Computed values

Compound & Space group & Functional & Result \\
\hline
tetragonal AgNiSr$_{2}$N & P4/mmm, no. 123 & r2SCAN & absorption of a small sphere in water (400 to 700 nm) 27 μm²/μm³; absorption of a small sphere in water (700 to 1350 nm) 7.8 μm²/μm³ \\
Rb2CaNpO4 & P2/m & r2SCAN+U & electrons per atom (filled shells, Rb 4p) 5.9; band centre from the valence band top (filled shells, Rb 4p) -11.78 eV; electrons per atom (filled shells, Np 6d) 1.5; band centre from the valence band top (filled shells, Np 6d) -3.62 eV; electrons per atom (filled shells, Np 5f) 3.8; band centre from the valence band top (filled shells, Np 5f) -1.03 eV \\
monoclinic EuGa$_{3}$B$_{4}$O$_{12}$ & C2, no. 5 & r2SCAN & calculated band gap 0.37 eV \\
orthorhombic Al$_{3}$RhY & Pnma, no. 62 & r2SCAN & resistivity times mean free path along worst axis 35.6 ×10⁻¹⁶ Ω m² \\
triclinic C$_{16}$H$_{13}$BrO$_{2}$S & P-1, no. 2 & r2SCAN+rVV10 & electrons per atom (filled shells, C 2p) 2.8; band centre from the valence band top (filled shells, C 2p) -5.04 eV; electrons per atom (filled shells, H 1s) 0.7; band centre from the valence band top (filled shells, H 1s) -5.83 eV; electrons per atom (filled shells, O 2p) 4.5; band centre from the valence band top (filled shells, O 2p) -4.32 eV \\
orthorhombic Al$_{5}$CuPtSr & Imm2, no. 44 & r2SCAN & states at Fermi level with spin-orbit coupling 0.26 per eV per atom \\
monoclinic Y$_{6}$CO$_{3}$N$_{2}$ & C2/m, no. 12 & r2SCAN & interband ε2 (0.5 eV) 1.9; interband ε2 (0.75 eV) 0.51; interband ε2 (1 eV) 0.25; interband ε2 (1.25 eV) 0.18; interband ε2 (1.5 eV) 0.23; interband ε2 (2 eV) 0.39 \\
MgVP4O12 & C2/c & r2SCAN+U & magnetic moment 0.17 μB/atom \\
monoclinic Cu$_{2}$CeTl$_{2}$S$_{4}$ & C2/m, no. 12 & r2SCAN & electrons per atom (filled shells, Tl 6s) 1.9; band centre from the valence band top (filled shells, Tl 6s) -4.92 eV; electrons per atom (filled shells, Tl 6p) 0.9; electrons per atom (filled shells, Ce 5d) 2.2; electrons per atom (filled shells, Ce 4f) 1.1; band centre from the valence band top (filled shells, Ce 4f) -1.19 eV \\
hexagonal AgScGe & P-6m2, no. 187 & r2SCAN & formation energy -0.48 eV/atom \\
monoclinic PtRhCa$_{4}$ & C2/c, no. 15 & r2SCAN & unscreened plasma energy of free electrons 2.74 eV; least unscreened plasma energy over polarisations 2.24 eV; lowest plasmon 9.78 eV; plasmonic quality −ε1/ε2 at 633 nm 0.36; sunlight absorbed by an opaque piece 45 %; daylight through a 10 nm film 40 % \\
tetragonal AlPt$_{6}$V & P4/mmm, no. 123 & r2SCAN & shear modulus 102 GPa; Young's modulus 269 GPa; Poisson ratio 0.32; density 17.6 g/cm³; hydrostatic bulk modulus 252 GPa; universal anisotropy index 0.19 \\